DFT results

Crystal, System, Functional, Remark, Stable charge with the Fermi level at the VBM of 4H-SiC [e], Stable charge with the Fermi level at the CBM of 4H-SiC [e]
near-interface O vacancy in SiO2/4H-SiC(11-20), "3.0 Å from interface 2 in a-SiO2, coordinated by 2 Si", HSE06, one site in one model; shallow levels aren't counted, 2, 0.00